{"compound": "hydroxylated m-ZrO2(-111) surface (4.5 bridging OH/nm²)", "system": "reaction Ru(tmm)(CO)3 → Ru(tmm)(CO)2* + CO (Ru(tmm)(CO)3 = tricarbonyl(trimethylenemethane)ruthenium) at a full inhibitor layer of butylphosphonic acid (bound by BuPO3H2 + OH* → PC4H10O3* + H2O; 4.5 per nm²), surface cell area 1.33 nm²", "method": "optB88-vdW//r²SCAN+rVV10", "remark": "not checked against measurements; a surface atom is drawn up, over an unknown barrier; from a constrained structure, not a true saddle; the reference layer relaxed to a lower form", "E_TS − E(separated reactants) [eV]": 8.06, "surface reaction barrier starting from the adsorbed state [eV]": 8.86, "inhibitor-induced shift in transition-state energy (inhibited minus uninhibited surface, each at its best site) [eV]": 7.43}
{"compound": "single Rh atom on freestanding 1T-HfSe2 monolayer with two Se vacancies at nearest sites on opposite faces", "system": "transition-state structure for through-plane migration across the sheet", "method": "r²SCAN+rVV10", "vertical distance from the sheet midplane [Å]": 0.24, "net atomic charge of Rh from Bader analysis [e]": -0.84, "shortest Rh-Hf distance [Å]": 2.49, "shortest Rh-Se distance [Å]": 2.69, "E_def of the sheet [eV]": 0.30}